subsurface fluorine occupying an interstitial position in Al-terminated theta-CuAl2(001), F coverage 5.5 atoms/nm² (4 per cell), most weakly bound atom at its most stable subsurface site within 2.15 Å of the surface, the rest staying adsorbed by rev-vdW-DF2 (remark: this method missed its lab check on pure metals) → energy relative to F on the surface 1.24 eV
cubic Mo (Im-3m), niobium diffusion by exchange with a vacancy, on the Mo sublattice, in a pair with one Mo vacancy by optB86b-vdW on r2SCAN geometries (remark: the same calculation in r2SCAN missed its lab check on differences between solutes) → activation energy of diffusion with equilibrium vacancies 4.12 eV, activation energy of diffusion at a fixed vacancy concentration 1.22 eV
intermediate of the gas-phase abstraction NiCl2 + CH3 → NiCl + CH3Cl, doublet, with both the old and the new bonds by PBE0-D3(BJ)//ωB97X-D3(BJ) (remark: not checked against measurements; spin-contaminated) → enthalpy at 298 K relative to the separated reactants -95.2 kJ/mol
a single Ru adatom on Cu(111) with Si in a quarter of its top layer by transition-state theory on r2SCAN+rVV10 (remark: not checked against measurements; a lower route may have been missed; functionals disagree on its spin; the added element's arrangement is assumed) → rate per path of hopping in the easiest direction (25 °C) 0.00026 s⁻¹, rate per path of hopping in the easiest direction (100 °C) 0.47 s⁻¹, rate per path of hopping in the easiest direction (250 °C) 2500 s⁻¹, rate per path of hopping in the easiest direction (400 °C) 280000 s⁻¹
amorphous In-Ga-Zn-O (In:Ga:Zn = 3:1:1), O atom (neighbours Ga at 1.85 Å (which has 4 O), Ga at 2.02 Å (5 O), In at 2.04 Å (4 O); 2.77 Å from the defect) at interstitial H (charge -1; as H on metal; nearest metals In at 1.8 Å, In at 2.2 Å, Ga at 2.6 Å, In at 2.8 Å and In at 3.4 Å) by LAK ΔSCF on r2SCAN geometries (remark: not checked against measurements; a learned potential made the glass; usually not the lowest form at this charge; includes a lasting rearrangement of the glass; without the cell's charged background, about 0.2 eV higher per unit of positive charge) → core-level O 1s binding-energy shift (relative to its element's mean in the defect-free film) -0.13 eV
Ni(tmeda)(C2H4)Cl adsorbed on Ni(111), tmeda: tetramethylethylenediamine by rev-vdW-DF2 (remark: this method missed its lab check; some starts fell apart, so it may be short-lived) → formation energy (against Ni(s), CH4(g), NH3(g), HCl(g) and H2(g)) 5.28 eV
(101) surface of α-cristobalite SiO2 with a single-silanol density of 4.9 nm⁻², Mo atom (in Cl2MoO; bonded to O and 2 Cl, and to 2 O of the surface) of the adsorbed product of the step O-MoOCl3* + H → O-MoOCl2* + HCl (earlier: MoOCl4 binds at O-H and loses Cl as HCl), coverage 0.61 × 10¹⁴ cm⁻² by r2SCAN+rVV10 (remark: the product may have lower forms) → bond length Mo-O 1.66 Å, shortest bond length Mo-Cl 2.29 Å, longest bond length Mo-Cl 2.32 Å, shortest bond length Mo-O (to the surface) 1.91 Å, longest bond length Mo-O (to the surface) 2.35 Å, height above the adsorbate-free surface's top heavy atom 1.3 Å
low-density a-InGaZnO4 (ρ = 5.24 g/cm³), O atom (bonded to 1 In and 2 Zn at 1.87 to 2.09 Å), defect-free, melt-quenched sample 1 by HSE06 on r2SCAN geometries (remark: such values missed their lab check; a learned potential made the glass) → quadrupole coupling C_Q of ¹⁷O 5.65 MHz
amorphous InGaO_x (In/Ga = 1/1), Ga atom (bonded to 6 O; 3.74 Å from the defect) at an O vacancy holding one H (charge -1; as H on metal; the missing O was bonded to 3 In and 1 Ga; nearest metals Ga at 1.7 Å, In at 1.8 Å, In at 2.5 Å, Ga at 3.6 Å and Ga at 3.7 Å) by HSE06 on r2SCAN geometries (remark: such values missed their lab check; a learned potential made the glass; metals trap two of the electrons, and in HSE06 such forms are almost never as stable as charge +1) → quadrupole coupling C_Q of ⁷¹Ga -15.2 MHz
dicobalt hexacarbonyl tert-butylacetylene adsorbed on bare Co(0001), coverage 0.68 × 10¹⁴ cm⁻², molecular state by vdW-DF2 (remark: the same calculation in r2SCAN+rVV10 missed its lab check) → adsorption energy (negative if bound) -1.08 eV
SiBrI2* → SiBrI* + I* on the Si-terminated tetragonal MoSi2(112) surface by harmonic transition-state theory on RPBE//rev-vdW-DF2 (remark: the surface itself rearranges) → log10 of the forward rate constant in s⁻¹ (200 °C) 9.1, log10 of the forward rate constant in s⁻¹ (300 °C) 9.7, log10 of the forward rate constant in s⁻¹ (400 °C) 10.1, log10 of the backward rate constant in s⁻¹ (300 °C, per site at unit coverages) 6.6
H substituting for O in a TiN(001)/monoclinic HfO2(010)/TiN(001) stack, 1.8 Å from the terminating plane of the electrode at interface 1, local bonding 3 Hf + 1 Ti, density per area 9.4×10¹³ cm⁻² by DFT-r2SCAN (remark: one site in one model; not checked against measurements) → formation energy at the electrode's Fermi level (against H2 molecules and O2 molecules) 5.15 eV
orthorhombic HfO2 (Pca21), hydrogen–nitrogen defect pair (H_i–N_O), charge -2, at a 4-fold site of O, C1 symmetry, atom: the defect's H, with 3 Hf and 5 O as neighbours by DFT-r2SCAN → on-site force constant (stiffest axis, with all other atoms held) 8.78 eV/Å², on-site force constant (middle axis, with all other atoms held) 6.07 eV/Å², on-site force constant (softest axis, with all other atoms held) 4.15 eV/Å², harmonic zero-point energy with H less that with D 69 meV
Si(100)-(2×1)-H with singly H-terminated dimer atoms, reaction Si-H* + SiCl4 → Si-SiCl3* + HCl (ligand exchange on a hydrogen-ended surface), surface supercell of 1.18 nm² by r2SCAN+rVV10 (remark: not checked against measurements) → adsorption energy before reaction (negative if bound) -0.29 eV, reaction energy (from the separated reactants to the separated products) 0.47 eV, reaction energy (from the separated reactants to the adsorbed products, before desorption) 0.30 eV, desorption energy of the gaseous product 0.17 eV
cubic RuSi (Pm-3m), O_i diffusion by PBEsol + harmonic transition-state theory on rescaled r2SCAN geometries and vibrations (remark: not checked against measurements; most of the impurity would be trapped at vacancies, so a measured diffusivity would be lower; reaching this path from the most stable site may cost more) → log10 of the diffusivity in m²/s (100 °C) -12.9, log10 of the diffusivity in m²/s (400 °C) -10.3, log10 of the diffusivity in m²/s (800 °C) -9.1, activation energy of diffusion (Arrhenius slope at 400 °C) 0.44 eV, log10 of the diffusion prefactor D0 in m²/s (400 °C) -7.0
amorphous GaZnO_x (Ga/Zn = 1/1), O atom (neighbours Ga at 1.80 Å (which has 3 O), Zn at 1.87 Å (4 O), Zn at 1.94 Å (4 O); 1.63 Å from the defect) at an O vacancy (charge +1; the missing O was bonded to 1 Ga and 2 Zn; nearest metals Ga at 1.5 Å, Zn at 2.1 Å, Zn at 2.2 Å, Ga at 2.9 Å and Ga at 3.2 Å) by LAK on r2SCAN geometries (remark: a learned potential made the glass; this form is never the stable one in HSE06) → net s spin on the atom (in its PAW sphere) 0.007 electrons, net p spin on the atom (in its PAW sphere) 0.066 electrons
CH3CH(CH2)NCHCNC(CH2)CH3* → CH3C(CH2)NCCHN* + CH3CHCH2* over Ni-terminated δ-Ni2Si (100) (b < a < c) by optB88-vdW//rev-vdW-DF2 (remark: not checked against measurements) → reaction energy (each species adsorbed separately) -0.46 eV
orthorhombic Al6Re (Cmcm) by TASK (remark: not checked against measurements) → ballistic conductance per area (across the (111) plane) 0.253 ×10¹⁵ S/m², ballistic conductance per area (mean over all planes) 0.257 ×10¹⁵ S/m²
bare W(110), reaction MoOF4 → MoF4* + O* at a full inhibitor layer of butanethiol (bound by BuSH → C4H9* + S* + ½ H2; 2.7 per nm²), 1.48 nm² cell, gas at 10 Pa by transition-state theory on r2SCAN+rVV10 (remark: not checked against measurements; an unconfirmed saddle; the inhibitors move aside, over an unknown barrier; with estimated vibrations) → Arrhenius activation energy of the reaction from the adsorbed state (400 °C) 0.73 eV, log10 of the prefactor of the reaction from the adsorbed state in s⁻¹ (400 °C) 13.2, log10 of the rate constant of the reaction from the adsorbed state in s⁻¹ (400 °C) 7.8, log10 of the reverse rate constant in s⁻¹ (400 °C) 9.5, log10 of the forward rate per site in s⁻¹, ignoring the reverse reaction (400 °C) 4.2
CO2(ads) on Rh(211) by detailed balance with unit sticking on r2SCAN+rVV10//rev-vdW-DF2 (remark: the same calculation in rev-vdW-DF2 missed its lab check on binding energies; the slab's lower magnetic state isn't used) → log10 of the desorption rate constant in s⁻¹ (200 °C) 5.5, log10 of the desorption rate constant in s⁻¹ (300 °C) 7.4, log10 of the desorption rate constant in s⁻¹ (400 °C) 8.7
bixbyite In2O3 (Ia-3), Hf on In's site next to interstitial O, charge +1, on the In site with 6 O at 2.13 to 2.23 Å, atom: O with 1 O at 1.48 Å, 1 Hf at 2.12 Å and 2 In at 2.18 to 2.30 Å, bonded to the defect's own O by HSE06 ΔSCF on r2SCAN geometries (remark: such values missed their lab check) → core-level O 1s binding-energy shift (relative to the perfect crystal) 3.12 eV
the aqueous conversion of [Mg(NH3)(OH)(H2O)4]⁺ (octahedral, singlet) to [Mg(NH3)(OH)(H2O)3]⁺ (trigonal bipyramidal, singlet), balanced by liquid water by r2SCAN-D4/SMD//B3LYP-D4 with no outer waters (remark: not checked against measurements) → standard Gibbs energy change at 25 °C 10.6 kJ/mol
O-site Cl dopant in amorphous InGaZnO (In/Ga/Zn = 3/2/1), for EF at the conduction band minimum and ½Cl2 and ½O2 reservoirs, at the oxygen site formerly bound to gallium at 1.86 and 1.95 Å and indium at 2.15 Å by DFT-r2SCAN (remark: a learned potential made the glass; not checked against measurements; one site in one model; includes a lasting rearrangement of the glass) → formation energy (charge +1) 0.92 eV
the gas-phase dissociative ionization e⁻ + IrI4 → IrI3 + I⁺ + 2 e⁻ by CCSD(T)//ωB97X-D3(BJ) (remark: not checked against measurements; includes a large, rough spin-orbit shift; a ground state's spin is unsure) → thermochemical threshold energy at 0 K 12.05 eV